{"formula": "GaInCu₂O₄", "sg": "P2/m", "xc": "mBJ", "electron band mass [m0]": 0.58}
{"formula": "SnPb₂CaTe₄", "sg": "P2/m", "xc": "r²SCAN", "remark": "doubtful", "electron band mass [m0]": 0.14}
{"formula": "ordered Mg₀.₈Zn₀.₂Se", "sg": "R3̄m", "xc": "r²SCAN", "electron band mass [m0]": 0.31}
{"formula": "Ga₂BiLaO₆", "sg": "Imm2", "xc": "r²SCAN", "electron band mass [m0]": 0.51}
{"formula": "LiCu2VSe2S2", "sg": "P2", "xc": "HLE16", "electron band mass [m0]": 3.29}
{"formula": "ZnPb₅S₆", "sg": "P3̄m1", "xc": "HSE06", "electron band mass [m0]": 0.27}
{"formula": "TiScNO₂", "sg": "I2₁2₁2₁", "xc": "PBEsol", "electron band mass [m0]": 0.66}
{"formula": "half-Heusler CaLiP", "xc": "r2SCAN+D3(BJ)", "electron band mass [m0]": 0.62}
{"formula": "Mn3HgTe4", "sg": "P1", "xc": "PBEsol", "electron band mass [m0]": 0.71}
{"formula": "SnCdCu₂Se₂S₂", "sg": "Fmm2", "xc": "r2SCAN+D3(BJ)+SOC", "remark": "doubtful: the gap is so narrow that the bands may be inverted", "electron band mass [m0]": 0.07}
{"formula": "AlGaNP", "sg": "Pmc2₁", "xc": "MS0", "electron band mass [m0]": 0.27}
{"formula": "Zn5S2Se2Te", "sg": "R3m", "xc": "HSE12+SOC", "electron band mass [m0]": 0.17}
{"formula": "AlRhTiMg", "sg": "F4̄3m", "xc": "TM", "electron band mass [m0]": 1.40}
{"formula": "Li₃POSe₃", "sg": "Cm", "xc": "r²SCAN", "electron band mass [m0]": 0.89}
{"formula": "Zn₂Cd₂SeTe₃", "sg": "R3m", "xc": "r²SCAN", "electron band mass [m0]": 0.10}
{"formula": "Al₂GaAs₂Sb", "sg": "Imm2", "xc": "PBEsol+D3(BJ)", "electron band mass [m0]": 0.35}
{"formula": "Al₂GaSc₃N₆", "sg": "P3̄m1", "xc": "PBEsol", "electron band mass [m0]": 0.40}
{"formula": "ordered AlP₀.₄Sb₀.₆", "sg": "C2", "xc": "PBEsol", "remark": "doubtful", "electron band mass [m0]": 0.32}
{"formula": "HfSiGe₂O₈", "sg": "Cmmm", "xc": "r²SCAN", "electron band mass [m0]": 0.36}
{"formula": "CdCa₂I₅Br", "sg": "Cm", "xc": "r2SCAN+D3(BJ)", "remark": "doubtful", "electron band mass [m0]": 0.72}
{"formula": "Zn₃CaSeTeS₂", "sg": "Pmm2", "xc": "PBEsol", "electron band mass [m0]": 0.18}
{"formula": "CdPb₆Te₇", "sg": "I4/mmm", "xc": "PBEsol", "electron band mass [m0]": 0.15}
{"formula": "Ta₂K₃PO₉", "sg": "P3̄m1", "xc": "r2SCAN+D3(BJ)-ATM", "electron band mass [m0]": 0.59}
{"formula": "Mg₂GeSiSb₄", "sg": "I4̄", "xc": "r2SCAN+D3(BJ)-ATM", "electron band mass [m0]": 0.37}
{"formula": "MgCd2ZnS4", "sg": "P-42m", "xc": "HSE06", "electron band mass [m0]": 0.20}
{"formula": "Na2Hg2TeSe", "sg": "C2/m", "xc": "r2SCAN+rVV10", "electron band mass [m0]": 0.32}
{"formula": "Ge6Se2Te3S", "sg": "C2", "xc": "r²SCAN", "remark": "doubtful", "electron band mass [m0]": 0.18}
{"formula": "InKRb₂Br₄", "sg": "P2/m", "xc": "PBEsol", "electron band mass [m0]": 0.54}
{"formula": "AlIn₄As₃Sb₂", "sg": "Imm2", "xc": "HSE06", "electron band mass [m0]": 0.04}
{"formula": "Au₄KRbP₂", "sg": "I4̄", "xc": "r²SCAN", "electron band mass [m0]": 0.16}
{"formula": "Al₂InP₂As", "sg": "Imm2", "xc": "r²SCAN", "electron band mass [m0]": 0.33}
{"formula": "BaAl2S2Se2", "sg": "Cccm", "xc": "LDA", "remark": "doubtful", "electron band mass [m0]": 0.63}